Compound  Space group  System  Theory  Electronic DOS in a window of about ±0.4 eV centered on the Fermi energy [states/eV per atom]
MgTiCu4In2  P4/mmm, #123  -  HSE06  0.277
CaMgSn  Pnma, #62  point defect Cd_Mg, 12.5% Cd substitution  HSE06  0.097